Computed values

Task: estimate the rev-vdW-DF2//r²SCAN+rVV10 result for the reaction O-Mn(EtCp)* + HCOOH → O-Mn(O2CH)* + EtCpH (co-reactant's ligand exchange; following O-H* + Mn(EtCp)2 → O-Mn(EtCp)* + EtCpH; the grafted Mn is bonded to one O and one OH of the surface) on α-cristobalite SiO2(101) with 4.9 single silanols per nm² (1.63 nm² cell) (remark: not checked against measurements).
Answer: adsorption energy before reaction (negative if bound) -0.86 eV, reaction energy (from the separated reactants to the separated products) -0.35 eV, reaction energy (from the separated reactants to the adsorbed products, before desorption) -1.25 eV and desorption energy of the gaseous product 0.90 eV

Task: estimate the RPBE//r²SCAN+rVV10 result for the reaction H2S(g) → SH* + H* (dissociative adsorption) at facing atoms of two dimer rows (bare Si and bare Si) on clean Si(001)-2x1 (slab model with a 2.36 nm² lateral cell) (remark: not checked against measurements).
Answer: adsorption energy before reaction (negative if bound) -0.50 eV

Task: estimate the HSE06-D3(BJ)//r²SCAN+rVV10 result for the reaction Ge-H* + Si2Cl6 → Ge-Cl* + SiH(SiCl3)Cl2 (ligand's swap with surface hydrogen; SiCl3 = trichlorosilyl) on Ge(100)-(2×1)-H with singly H-terminated dimer atoms (slab model with a 1.28 nm² lateral cell) (remark: not checked against measurements).
Answer: adsorption energy before reaction (negative if bound) -0.75 eV, reaction energy (from the separated reactants to the separated products) 0.11 eV, reaction energy (from the separated reactants to the adsorbed products, before desorption) -0.60 eV and desorption energy of the gaseous product 0.71 eV